First-principles data

* orthorhombic Au₄Cu₆Pd₂Y in Immm, orthorhombic, (010) facet: DFT (r2SCAN) surface energy γ 1.3 J/m²
* Nb5S6F6 in C2/c, (001) surface: r²SCAN+rVV10 surface energy γ 0.1 J/m²
* orthorhombic AuAgLi₂O₂ in Fmmm, orthorhombic, (100) facet: DFT (r2SCAN) surface energy γ 0.4 J/m²
* orthorhombic InCuFe₂Ta₂HfSb₂ in Imm2, orthorhombic, (051) facet, no spin: DFT (r2SCAN) (remark: may be polar) surface energy γ 2.0 J/m²
* ScAlO3 perovskite in Pnma, (021) surface: DFT (r2SCAN) surface energy γ 1.8 J/m²
* trigonal GaCr₃W₂ in P-3m1, trigonal, (01-12) facet: DFT (r2SCAN) surface energy γ 2.7 J/m²
* orthorhombic Os₂LaB₂ in Fddd, orthorhombic, (111) facet: r²SCAN+rVV10 surface energy γ 2.0 J/m²
* MgAl2SiN4 in Pmn21, (230) surface: DFT (r2SCAN) surface energy γ 2.2 J/m²
* Sr3PbSe4 in Pm-3m, (100) surface: r²SCAN+rVV10 surface energy γ 0.5 J/m²
* tetragonal Ir₈Ta₂Si in P4/mmm, tetragonal, (113) facet: DFT (r2SCAN) surface energy γ 2.7 J/m²
* monoclinic B₃₇N₃₅ in Cm, monoclinic, (110) facet: DFT (r2SCAN) (remark: may be polar) surface energy γ 4.9 J/m²
* rhombohedral Au₅Ag in R32, rhombohedral, (11-23) facet: DFT (r2SCAN) surface energy γ 1.0 J/m²
* trigonal ZnPt₄₃Pd₆Rh₂Ni₂₆ in P3, trigonal, (0001) facet: DFT (r2SCAN) surface energy γ 1.1 J/m²
* orthorhombic MnMoNbZr₃Ge₃ in P2₁2₁2₁, orthorhombic, (010) facet: DFT (r2SCAN) surface energy γ 2.0 J/m²
* trigonal Al₂Os₂FeSc in P-3m1, trigonal, (11-20) facet: DFT (r2SCAN) surface energy γ 2.1 J/m²
* stannite CdAg₂GeSe₄, (001) facet: DFT (PBEsol) surface energy γ 0.2 J/m²